Computed values

According to r2SCAN meta-GGA, CuSc6S8 (space group Fm-3m) has a median-to-maximum ratio of the plasma frequencies along the three principal axes of 1, a solar absorptance α_s (flat surface) of 62 %, a visible light transmittance of a film 200 nm thick of 2 %, a plasmonic FOM (−Re ε/Im ε) at 555 nm of 0.00, a reflectance R at λ = 555 nm of 15 % and a ΔR between polarizations at 555 nm of 0 points.
According to HSE06 hybrid DFT, Pt3IrS8 (space group P2/m) (temperature: 300) has a κ_L along c at room temperature (HSE06, phonon BTE) of 6.11 W m-1 K-1.
According to r2SCAN+rVV10, zinc-blende beryllium selenide (space group F-43m) (temperature: 300) has a max. principal κ_L (300 K, BTE, r2SCAN) of 105.32 W m-1 K-1, a direction-averaged phonon thermal conductivity of the isotopically pure crystal at room temperature from the Boltzmann transport equation with r2SCAN of 256.60 W m-1 K-1, a four-phonon scattering rate of heat-carrying phonons normalized to their total rate at room temperature (Boltzmann equation, r2SCAN functional) of 8.0 %, a phonon mean-free-path at a normalised accumulated thermal conductivity of 0.5 at room temperature (Peierls–Boltzmann equation, r²SCAN) of 131.2 nm, a BTE-calculated LTC along the a axis at room temperature using r2SCAN of 105.32 W m-1 K-1 and a b-axis lattice thermal conductivity at room temperature from the Boltzmann transport equation with r2SCAN of 105.32 W m-1 K-1.
According to r2SCAN meta-GGA, Ba3AgHgSb3 (space group P-6) has a net magnetic moment μ of 0.00 μB/atom.
According to r2SCAN+rVV10, NiPtS2Br2 (space group P-3m1) has a volumetric mass density of 6.24 g cm⁻³, an energy relative to the most stable decomposition products of 10 meV atom⁻¹ and an E_coh of 3.92 eV/atom.
At the r2SCAN meta-GGA level, Ho3Zr2Al4 (space group P6_3/mcm) shows a mean interband contribution to Im ε between 800 and 2500 nm of 43.9, a ⟨σ_abs⟩/V over the 700–1350 nm band for a small sphere in H₂O of 5.1 μm² per μm³ and a ⟨σ_abs⟩/V over the 400–700 nm band for a small sphere in H₂O of 19.4 μm² per μm³.
According to DD-RSH-CAM with spin-orbit coupling, Sr4Ge3O10 (space group I4/mmm) has a calculated minimum direct energy gap less the fundamental gap with the dielectric-dependent range-separated hybrid DD-RSH-CAM of 0.55 eV.
At the r2SCAN, for the best-conducting or the mean polarisation level, Sc4Si7 (space group Fmm2) (remark: above a zero of ε1 at 1.18 eV that is too damped to count) shows a lowest plasmon energy for the most conductive or the average polarisation of 17.00 eV.